Calculated properties

Q: What does BSE on r2SCAN give for LiSnF3 (space group R3m)?
A: The X-ray linear dichroism (XLD) at the fluorine K edge is 0.88 Mb and the BSE core-exciton binding energy of the first F K-edge peak is 1.0 eV.

Q: What does BSE on r2SCAN give for hexagonal BaZn(BO3)F (space group P-6, #174)?
A: The X-ray linear dichroism (XLD) at the fluorine K edge is 1.59 Mb and the BSE core-exciton binding energy of the first F K-edge peak is 0.2 eV.

Task: estimate the BSE on r2SCAN result for cubic Tl2PdF6 (space group Fm-3m, #225).
Answer: X-ray linear dichroism (XLD) at the fluorine K edge 0.00 Mb and BSE core-exciton binding energy of the first F K-edge peak 3.7 eV

Task: estimate the BSE on r2SCAN result for NaHgF3 (space group Pnma).
Answer: X-ray linear dichroism (XLD) at the fluorine K edge 1.48 Mb and BSE core-exciton binding energy of the first F K-edge peak 0.6 eV

Task: estimate the BSE on r2SCAN result for rhombohedral calcium hexafluoroplatinate (CaPtF6) (space group R-3, #148).
Answer: X-ray linear dichroism (XLD) at the fluorine K edge 0.121 Mb and BSE core-exciton binding energy of the first F K-edge peak 4.6 eV

Q: What does BSE on r2SCAN give for ZnAlF5·2H2O (space group Imma)?
A: The X-ray linear dichroism (XLD) at the fluorine K edge is 0.59 Mb and the BSE core-exciton binding energy of the first F K-edge peak is 0.5 eV.

Q: What does BSE on r2SCAN give for orthorhombic antimony trifluoride (SbF3) (space group Ama2, #40)?
A: The X-ray linear dichroism (XLD) at the fluorine K edge is 2.13 Mb and the BSE core-exciton binding energy of the first F K-edge peak is 2.7 eV.

Q: What does BSE on r2SCAN give for K5ThF9 (space group Cmc21)?
A: The X-ray linear dichroism (XLD) at the fluorine K edge is 0.68 Mb and the BSE core-exciton binding energy of the first F K-edge peak is 3.3 eV.

Task: estimate the BSE on r2SCAN result for monoclinic diboron tetrafluoride (B2F4) (space group P2_1/c, #14).
Answer: X-ray linear dichroism (XLD) at the fluorine K edge 1.76 Mb and BSE core-exciton binding energy of the first F K-edge peak 5.2 eV

Q: What does BSE on r2SCAN give for triclinic (XeF2)(N2O4) (space group P-1, #2)?
A: The X-ray linear dichroism (XLD) at the fluorine K edge is 8.02 Mb and the BSE core-exciton binding energy of the first F K-edge peak is 5.0 eV.